Simulation summary

[r2SCAN meta-GGA] Nb₁₂GaSn₃ (space group Pmmm, No. 47): density = 8.74 g/cm³, energy above competing phases = 19 meV/atom, cohesive energy = 5.81 eV/atom, states at Fermi level = 1.49 per eV per atom
[r2SCAN+rVV10] La2CoAg (space group P21/m): density = 7.30 g/cm³, energy above competing phases = 66 meV/atom, cohesive energy = 4.24 eV/atom, states at Fermi level = 0.58 per eV per atom
[r2SCAN meta-GGA] Y3MgN (space group Pm-3m): density = 4.36 g/cm³, energy above competing phases = 2 meV/atom, cohesive energy = 4.60 eV/atom, states at Fermi level = 0.78 per eV per atom
[r2SCAN+rVV10] Sc₃ZrCu₂ (space group P4/mmm, No. 123): density = 5.14 g/cm³, energy above competing phases = 31 meV/atom, cohesive energy = 4.64 eV/atom, states at Fermi level = 0.83 per eV per atom
[r2SCAN meta-GGA] benitoite-type BaSi₄O₉: density = 3.80 g/cm³, energy above competing phases = 9 meV/atom, cohesive energy = 6.41 eV/atom
[r2SCAN+rVV10] Hg2TeS (space group R3m): density = 7.75 g/cm³, energy above competing phases = 65 meV/atom, cohesive energy = 1.90 eV/atom, states at Fermi level = 0.04 per eV per atom
[r2SCAN+rVV10] PbSb₂Te₄ (space group R-3m, No. 166): density = 6.83 g/cm³, energy above competing phases = 7 meV/atom, cohesive energy = 2.87 eV/atom
[r2SCAN+D4] Sb₄SiTe₇ (space group P-3m1, No. 164): density = 6.19 g/cm³, energy above competing phases = 66 meV/atom
[r2SCAN meta-GGA] La₂GeS (space group I4₁/amd, No. 141): density = 5.59 g/cm³, energy above competing phases = -11 meV/atom, cohesive energy = 5.42 eV/atom, states at Fermi level = 0.19 per eV per atom
[r2SCAN meta-GGA] Zr2InC MAX phase (space group P63/mmc): density = 6.98 g/cm³, energy above competing phases = -37 meV/atom, cohesive energy = 6.17 eV/atom, states at Fermi level = 0.26 per eV per atom [observed: density 7.1 g/cm³]
[r2SCAN meta-GGA] AgCuAl2Te4 (space group I-4): density = 5.27 g/cm³, energy above competing phases = 7 meV/atom, cohesive energy = 3.30 eV/atom
[r2SCAN meta-GGA] MgPd₂Si (space group Cmcm, No. 63): density = 7.21 g/cm³, energy above competing phases = -4 meV/atom, cohesive energy = 4.33 eV/atom, states at Fermi level = 0.28 per eV per atom
[r2SCAN+U] olivine lithium iron arsenate (space group Pnma, No. 62): density = 4.27 g/cm³, energy above competing phases = 7 meV/atom
[r2SCAN meta-GGA] SrPrCuGaO₅ (space group Cc, No. 9): density = 6.05 g/cm³, energy above competing phases = 3 meV/atom
[r2SCAN+rVV10] Ag₂CdSiTeS₃ (space group Cm, No. 8): density = 5.07 g/cm³, energy above competing phases = 79 meV/atom, cohesive energy = 3.47 eV/atom
[r2SCAN+rVV10] BaCu₂As₂ (space group I4/mmm, No. 139): density = 6.73 g/cm³, energy above competing phases = 6 meV/atom, cohesive energy = 3.95 eV/atom, states at Fermi level = 0.46 per eV per atom
[r2SCAN meta-GGA] Pd3Se4 (space group C2/m): density = 7.66 g/cm³, energy above competing phases = 73 meV/atom, cohesive energy = 3.49 eV/atom, states at Fermi level = 0.33 per eV per atom
[r2SCAN meta-GGA] CdZn₃S₄ (space group P3m1, No. 156): density = 4.33 g/cm³, energy above competing phases = 26 meV/atom, cohesive energy = 3.06 eV/atom
[r2SCAN+rVV10] Cu₄HfTe₄ (space group P-43m, No. 215): density = 7.13 g/cm³, energy above competing phases = 70 meV/atom, cohesive energy = 4.00 eV/atom
[r2SCAN+U] MgFeTi₄O₁₀ (space group Amm2, No. 38): density = 3.89 g/cm³, energy above competing phases = 1 meV/atom [observed: Mg0.5Fe0.5Ti2O5 (alloy, pseudobrookite, Cmcm): density 3.904 g/cm³ (X-ray)]
[r2SCAN+rVV10] graţianite (Bi₂MnS₄): density = 6.11 g/cm³, energy above competing phases = -1 meV/atom, cohesive energy = 3.62 eV/atom
[r2SCAN+rVV10] PtTe₅ (space group P2/m, No. 10): density = 7.91 g/cm³, energy above competing phases = 39 meV/atom, cohesive energy = 3.28 eV/atom, states at Fermi level = 0.27 per eV per atom
[r2SCAN meta-GGA] ditungsten boride (space group I4/m, No. 87): density = 17.08 g/cm³, energy above competing phases = -14 meV/atom, cohesive energy = 7.64 eV/atom, states at Fermi level = 0.52 per eV per atom [observed: W2B (I4/mcm): density 17.09 g/cm³]
[r2SCAN+U+rVV10] Ba₂S₃ (space group I4₁md, No. 109): density = 4.33 g/cm³, energy above competing phases = 39 meV/atom [observed: density 4.13 g/cm³ (single crystal, X-ray density, X-ray diffraction)]